DFT results

Ba₂Ra₄As₃I₃ (space group P-1, no. 2) by PET-MAD-S 1.6 (machine-learned potential) → transverse speed of sound in a polycrystal 1.350 km/s, elastic Debye temperature 126.0 K
Al4As3Sb (space group R3m) by LDA → transverse speed of sound in a polycrystal 3.152 km/s, elastic Debye temperature 362.7 K
HfSi2Ge3N8 (space group C2/m) by SevenNet-l3i5 (machine-learned potential) → transverse speed of sound in a polycrystal 4.538 km/s, elastic Debye temperature 690.6 K
B11 TiAu (space group P4/nmm) by PBEsol → transverse speed of sound in a polycrystal 2.406 km/s, elastic Debye temperature 315.2 K
SnSiS₂Se₂ (space group C2, no. 5) by r2SCAN → transverse speed of sound in a polycrystal 1.859 km/s, elastic Debye temperature 203.2 K
FeRu₃Si₄ (space group Im-3m, no. 229) by r2SCAN → transverse speed of sound in a polycrystal 3.756 km/s, elastic Debye temperature 547.4 K
Ca₆CuAu₂Bi₃ (space group Immm, no. 71) by PBEsol → transverse speed of sound in a polycrystal 1.948 km/s, elastic Debye temperature 217.4 K
Na₂HgBr₂I₂ (space group P1, no. 1) by PBEsol → transverse speed of sound in a polycrystal 0.608 km/s, elastic Debye temperature 60.65 K
MgNiPdAl (space group I4/mmm, no. 139) by PET-OMat-S (machine-learned potential) → transverse speed of sound in a polycrystal 2.487 km/s, elastic Debye temperature 342.7 K
TaW₂Mo (space group Immm, no. 71) by HISS → transverse speed of sound in a polycrystal 2.820 km/s, elastic Debye temperature 372.1 K
Gd₃Te₂Se (space group P-3m1, no. 164) by PBEsol (remark: not the ground state) → transverse speed of sound in a polycrystal 2.014 km/s, elastic Debye temperature 222.0 K
HgZnCdSe₃ (space group Cc, no. 9) by PBEsol → transverse speed of sound in a polycrystal 1.690 km/s, elastic Debye temperature 190.4 K
CsKAg₂ZrS₄ (space group P2, no. 3) by PBEsol → transverse speed of sound in a polycrystal 1.540 km/s, elastic Debye temperature 171.6 K
Na6AsPS8 (space group Pm) by PET-MAD-S 1.6 (machine-learned potential) → transverse speed of sound in a polycrystal 1.607 km/s, elastic Debye temperature 182.2 K
ordered Hf₀.₂₅Zr₀.₇₅Ge (space group Cm, no. 8) by PET-OMAD-S (machine-learned potential) → transverse speed of sound in a polycrystal 2.834 km/s, elastic Debye temperature 356.7 K
SrScInO₄ (space group Cmc2₁, no. 36) by SevenNet-l3i5 (machine-learned potential) → transverse speed of sound in a polycrystal 3.334 km/s, elastic Debye temperature 465.5 K
La₂YAlN (space group P4/mmm, no. 123) by r2SCAN → transverse speed of sound in a polycrystal 3.048 km/s, elastic Debye temperature 343.8 K
CaIr₂O₆ (space group P-31m, no. 162) by PBEsol → transverse speed of sound in a polycrystal 2.337 km/s, elastic Debye temperature 334.3 K
SnPb₃O₈ (space group Pm, no. 6) by SevenNet-0 (machine-learned potential) → transverse speed of sound in a polycrystal 1.917 km/s, elastic Debye temperature 268.0 K
Pd₅PtCu₂ (space group I4/mmm, no. 139) by EAM (force field) → transverse speed of sound in a polycrystal 2.130 km/s, elastic Debye temperature 296.2 K
Cr10MnCu (space group C2/m) by SevenNet-l3i5 (machine-learned potential) → transverse speed of sound in a polycrystal 2.873 km/s, elastic Debye temperature 426.2 K
PdPtAs4 (space group P21/c) by PET-OMAD-S (machine-learned potential) → transverse speed of sound in a polycrystal 2.680 km/s, elastic Debye temperature 339.7 K
LuInB₂O₆ (space group R-3, no. 148) by PET-OMAD-S (machine-learned potential) → transverse speed of sound in a polycrystal 3.011 km/s, elastic Debye temperature 451.0 K
MgCdCuInSe4 (space group Cm) by PBEsol → transverse speed of sound in a polycrystal 1.836 km/s, elastic Debye temperature 208.8 K